Computed values

Within B3LYP-D4/C-PCM with no outer waters, [Cr(C6H5O2)(H2O)4]²⁺ in aqueous solution (octahedral, quartet, ligand bound by 1 phenolic O and 1 phenolic OH, protonated at coordinated phenolic O; ligand, in any protonation state: catecholate) is found to have a d(Cr–O_phenolic) of 1.882 Å, a bond length from Cr to the ligand's phenolic OH of 2.020 Å, a length of the shortest Cr–OH₂ bond of 2.008 Å and a max. chromium–water bond length r(Cr–Ow) of 2.046 Å.